Within SevenNet-l3i5+D3(BJ) (machine-learned potential), CdSiAsP (space group P$\bar{4}$) (2 + 2 superlattice) is found to have a volume of 22.3 Å³/atom.
Within rev-vdW-DF2, MnNiSeS (space group P-4m2) (4 + 4 superlattice) is found to have a volume of 17.2 Å³/atom.